With r2SCAN+rVV10, we obtain for CrSn3Se6 [R3] a nearest-neighbour bond length d(Cr–Se) of 2.54 angstrom and a nearest-neighbour bond length d(Sn–Se) of 2.71 angstrom.

Calculations on CuP4Se4I [Cmce] with r2SCAN+rVV10 yield a distance to the convex hull of 0.0 meV/atom, a cohesive energy Ec of 3.22 eV atom⁻¹, a density ρ of 3.84 g cm⁻³ and an E_form (SOC) of -0.156 eV atom⁻¹.